Calculations on Sn13Nb [Amm2] with DFT (r2SCAN) yield a volume of 27.4 Å³ per atom.
With DFT (r2SCAN), we obtain for CoMnThGe2 [P4/nmm] a volume of 17.7 Å³ per atom.
Calculations on AlZrGe [Cmcm] with DFT (r2SCAN) yield a volume of 18.3 Å³ per atom.
With DFT (r2SCAN), we obtain for Ce4Ba3O9 [R3] a volume of 19.0 Å³ per atom.
With r2SCAN+rVV10, we obtain for Hg3SiSe2F6 [P-3m1] a volume of 17.6 Å³ per atom.
With DFT (r2SCAN), we obtain for Ba2B6O11 [Fdd2] a volume of 10.9 Å³ per atom.
With hybrid DFT (HSE06), we obtain for anti-Ruddlesden–Popper Ba4As2O a volume of 32.9 Å³ per atom.
With r2SCAN+rVV10, we obtain for NbMo3Tc3 [P-6m2] a volume of 15.6 Å³ per atom.
Calculations on AuK [Pm-3m] with DFT-PBE yield a volume of 32.4 Å³ per atom.
Calculations on WScN3 [Pnma] with DFT (r2SCAN) yield a volume of 10.9 Å³ per atom.
Calculations on Mn3MoB4 [Pm] with DFT (r2SCAN) yield a volume of 9.1 Å³ per atom.
With DFT (r2SCAN), we obtain for Mn3AsS2 [Cmcm] a volume of 17.3 Å³ per atom.
Calculations on MnP2O5F2 [C2] with r2SCAN+U yield a volume of 15.9 Å³ per atom.
With r2SCAN+rVV10, we obtain for Mn3Li2Te4 [I-42m] a volume of 28.5 Å³ per atom.
With DFT-PBE, we obtain for DyWB3 [P21/m] a volume of 11.5 Å³ per atom.
Calculations on MoV2B6 [P6/mmm] with DFT (r2SCAN) yield a volume of 8.1 Å³ per atom.